KAuF6 in R-3 was studied in HSE06, where its calculated electronic band gap equals 4.41 eV.
Within r²SCAN, BiSc2O2 in I4/mmm, #139 is found to have a net magnetization of 0.00 Bohr magnetons per atom.